DFT results

crystal & space group & system & theory & result \\
\hline
(110) cesium azidotetrazolate surface & P2$_1$2$_1$2$_1$ & terminated by N over N (out of CsN), 2 N (out of CN$_4$), 2 N (out of 3 N), C, CsN, N (out of 3 N), CN$_2$ (out of CN$_4$), Cs (out of CsN), N and N, from the bulk band edges & r²SCAN & ionization potential (IP) 6.10 eV \\
WN2 & Fd-3m & Nb on W's site, in equilibrium with the phases into which the crystal would decompose & r2SCAN with HSE06 band edges & defect formation energy E^f for a mid-gap Fermi level 1.70 eV \\
(010) C$_2$H$_6$KN$_4$O$_4$P surface & Fdd2 & terminated by H (out of NH) over NH (out of NH$_2$), CO, O, H (out of NH$_2$), NH, KP, N (out of NH) and NH$_2$ & r2SCAN+rVV10 & shift of the outer H atoms toward the vacuum, relative to the slab midplane 0.01 Å \\
BaNbRhAs2 & I-4m2 & (001) surface, ending in half a plane of Ba over As & r²SCAN & E$_{vac}$ − E$_F$ 1.47 eV \\
ScTi$_4$N$_5$ & Immm & - & r²SCAN & mean atomic volume 9.8 A^3/atom \\
NaLa$_2$IrO$_6$ & P2$_1$/c & - & r²SCAN & calculated minimum vertical gap between the valence and conduction bands 0.45 eV; calculated E$_{gap}$ with SO coupling 0.46 eV \\
Al$_5$C$_3$N & P6$_3$/mmc & - & r²SCAN & heat of formation -0.49 eV per atom \\
(10$\bar{1}$1) LiSr$_3$RuO$_6$ surface & R$\bar{3}$c & terminated by a half-occupied layer of LiSr over O, from the bulk band edges & r²SCAN & ionization potential (IP) 4.31 eV \\